DFT results

## Li$_{4}$Ba$_{2}$SrCaP$_{4}$ [C2/m], +1.5% [100] uniaxial strain
N12-SX results
calculated min. direct gap: 1.638 eV

## Ag2SnS2Te [Cmc21]
AM05 results
remark: doubtful: the gap is so narrow that the bands may be crossed or inverted
calculated min. direct gap: 0.092 eV

## NaAs$_{3}$O$_{4}$I$_{2}$ [Amm2], at 4 gigapascals
GGA-PBEsol results
calculated min. direct gap: 1.429 eV

## C$_{22}$H$_{12}$Se$_{4}$ [P$\bar{1}$], in the unit cell of C$_{22}$H$_{12}$S$_{4}$
LDA results
calculated min. direct gap: 1.423 eV

## C3H3BrN2S3 [P21/m]
HSE06+D3(BJ) results
calculated min. direct gap: 2.406 eV
directionally averaged hole effective mass (harmonic mean): 2.567 mₑ

## BaSc$_{2}$Te$_{4}$O$_{12}$ [P$\bar{1}$], -2.4% [100] uniaxial strain
sX-LDA results
calculated min. direct gap: 4.611 eV
median ħω of optical transitions: 8.509 eV

## 1T-hafnium disulphide [P$\bar{3}$m1]
QSGW results
calculated min. direct gap: 3.220 eV

## PS2 [C2/m], on the lattice of AsS2
B3PW91 results
calculated min. direct gap: 2.417 eV

## Ga$_{2}$SeS [Cm]
HSE06+D3 results
calculated min. direct gap: 2.656 eV
VRH shear modulus G: 13.65 GPa
isotropic Young's modulus in the Voigt–Reuss–Hill (VRH) scheme: 33.13 GPa
ν$_{H}$: 0.214
longitudinal sound velocity v$_{l}$ (polycrystalline): 2.987 km/s
polycrystalline shear wave velocity: 1.802 km/s

## HgGaBr$_{4}$ [P$\bar{1}$]
evGW0@PBEsol results
calculated min. direct gap: 4.468 eV

## Sc$_{2}$Ni$_{2}$O$_{7}$ [Fd$\bar{3}$m]
HSEsol results
calculated min. direct gap: 1.803 eV

## Bi$_{2}$Si$_{2}$O$_{7}$ [C2/m]
DD-r²SCANH results
calculated min. direct gap: 4.370 eV

## Ba6As3P [Cm]
r²SCAN0 results
calculated min. direct gap: 1.669 eV

## SrAg2GeS2Se2 [P1]
HSE results
calculated min. direct gap: 1.161 eV

## RbYO$_{2}$ [R$\bar{3}$m], +3.38% [11$\bar{2}$0]/[1$\bar{1}$00] shear strain
HSE06@PBE results
calculated min. direct gap: 5.410 eV

## PbHfS$_{3}$ [R3c], under biaxial strain of -2.4% in the (0001) plane, other dimensions fixed
HSE results
calculated min. direct gap: 1.939 eV
directionally averaged hole effective mass (harmonic mean): 0.595 mₑ
mean in-plane stress (negative in compression): -5.393 GPa